Computed values

formula	symmetry	system	method	result	lab value
LuAM (Lu4Al2O9)	-	compare: mixture	BEEF-vdW	formation energy in BEEF-vdW -3.388 eV per atom; spread of the formation energy over BEEF-vdW's ensemble 0.328 eV per atom; spread of the energy above the mixture of its competing phases 16 meV per atom; share of the ensemble in which it lies below the mixture of its competing phases 8 %	-
Sc4N3	#166	-	r2SCAN	elongation of the equilibrium shape 1; flatness of the equilibrium shape 1.08; mean surface energy of the equilibrium shape 1.394 J/m²; formation energy of a 5 nm particle -1.709 eV per atom	-
YGaN2 (110)	#26	atoms: as cut	r2SCAN	semilocal ionisation energy 4.27 eV; semilocal electron affinity 2.69 eV	-
Hf2NbC2 (11-1)	#15	-	r2SCAN	surface energy 2.4 J/m²	-
Hf6Pd7Al16	Fm-3m	-	r2SCAN+rVV10	bulk modulus 146 GPa	-
Fe2O3	#206	-	r2SCAN+U	net magnetic moment 0.0 μB per atom	Fe2O3 (γ): saturation moment per atom = 0.46 μB
Cu2SnSe2S	#9	-	r2SCAN	cohesive energy 3.53 eV/atom; states at Fermi level 0.014 per eV per atom	-
Pb2CdI6	#162	-	r2SCAN+rVV10	shear modulus 7 GPa; Young's modulus 18 GPa	-
Sr2Pt2Cd	#71	-	r2SCAN	formation energy -0.8 eV per atom	-
C4H4O3N2	P212121	-	HSE06	theoretical band gap 4.2 eV	-
Sc12ZrAl3	#187	-	r2SCAN	volume 23 Å³ per atom	-
calcite-type GaBO3	R-3c	-	r2SCAN	energy of the cheapest swap of two unlike atoms 3.36 eV	-
K2NiF4-type K2MgF4	-	-	TDDFT on the F centre (PBE0, in an embedded cluster)	mean energy of the F centre's absorption band by TDDFT 3.78 eV; photon energy of the lowest part of the F centre's band by TDDFT 3.625 eV; splitting of the F centre's band by TDDFT 0.45 eV	-
α-Cu(IO3)2 (10-1)	-	-	r2SCAN+U	surface energy 0.4 J/m²	-
Cd5SeS4	#160	-	HSE06 with spin-orbit coupling where it matters, averaged at 300 K	mean hole mass in HSE06 0.64 mₑ	-
Pr2Pa2O7	#227	-	r2SCAN	volume 15 Å³ per atom	-
Pr6P5	C2/m	-	r2SCAN+rVV10	bulk modulus 67 GPa	-
Co3Sn5Ge	C2/m	-	r2SCAN	mean energy of a set of vacancies 1.45 eV	-
Ta2Cu (312)	#140	-	r2SCAN	surface energy 2.7 J/m²	-
LiBiTe2	#166	temperature: 300, doping: 20	scattering in proportion to the density of states in r2SCAN with spin-orbit coupling	Seebeck coefficient with 10²⁰ electrons per cm³ at 300 K, with scattering in proportion to the density of states -10 μV/K; Seebeck coefficient with 10²⁰ holes per cm³ at 300 K, with scattering in proportion to the density of states 53 μV/K	-
α-MnS	#225	-	r2SCAN+U+rVV10	bulk modulus 86 GPa	bulk modulus = 81 GPa (alabandite, isothermal, static compression)
La2Zn5In	#63	-	r2SCAN	formation energy -0.4 eV per atom	-
PaOs (010)	#63	-	r2SCAN	surface energy 1.4 J/m²	-
A15 Nb3Te (221)	-	-	LDA	work function 4.0 eV	-
Mg8Cd15SnS24 (-111)	#1	-	r2SCAN	surface energy 0.4 J/m²	-
TiMoRe2 (111)	#225	-	r2SCAN+rVV10	surface energy 3.9 J/m²	-
Ge5Se7 (201)	#12	-	r2SCAN+rVV10	work function 5.1 eV	-
Ti6IrZn	Pm-3	-	r2SCAN	formation energy -0.4 eV per atom	-
Zn5In2Te8	#119	carriers: electrons	HSE06	electron mass in HSE06, in the lightest direction 0.18 mₑ; electron mass in HSE06, in the heaviest direction 0.19 mₑ; assured density-of-states mass of the electrons in HSE06 0.21 mₑ; complexity factor of the electrons in HSE06 1.2; assured complexity factor of the electrons in HSE06 1.2; least vertical distance from the electrons' band to the next, near its edge, in HSE06 0.02 eV	-
Zr2Fe3Ge	P63/mmc	(11-21) surface	r2SCAN	surface energy 2.2 J/m²	-
Ce2In	#194	-	r2SCAN+rVV10	density 7.44 g/cm³; energy above competing phases 14 meV/atom; cohesive energy 4.15 eV/atom	-
CoAlSi	#216	-	r2SCAN	density 4.67 g/cm³; energy above competing phases 106 meV/atom; cohesive energy 4.65 eV/atom; states at Fermi level 0.62 per eV per atom	-